We ran DFT-r2SCAN on an In atom (with a share of the trapped electrons; neighbours O at 2.13, 2.19, 2.21 and 2.29 Å; nearest metal In at 2.81 Å; 1.84 Å from the defect) at an O vacancy (charge 0; the missing O was bonded to 2 In and 1 Ga; nearest metals In at 1.7 Å, In at 1.8 Å, Ga at 2.2 Å, Ga at 2.9 Å and In at 3.4 Å) in InGaZnO4 (amorphous, low density, 5.24 g/cm³) (remark: not checked against measurements; a learned potential made the glass; with the core hole its sign may differ) and found that its initial-state ΔBE(In 1s) vs. the In mean in the defect-free film is 0.03 eV and its initial-state ΔBE(In 1s) vs. the same atom without the defect is 0.10 eV.